Within MS-PBEl, ordered Ba0.75Ca0.25RuO3 (Amm2) (remark: doubtful: it includes the strain energy of another functional's geometry) is found to have a mixing enthalpy with respect to Pnma CaRuO3 and Pnma BaRuO3 of 14.83 meV per atom.